{"formula": "InGa7P2As6", "sg": "Cmm2", "case": "neutral Ga interstitial, 32-atom cell", "xc": "DFT-LDA", "calculated energy separation between the highest filled and lowest empty states [eV]": 0.000}
{"formula": "In3Al3P2Sb4", "sg": "P1", "case": "neutral Vac_Sb defect (site 3 of 4), 24-atom supercell", "xc": "HSE06 hybrid DFT", "calculated energy separation between the highest filled and lowest empty states [eV]": 0.000}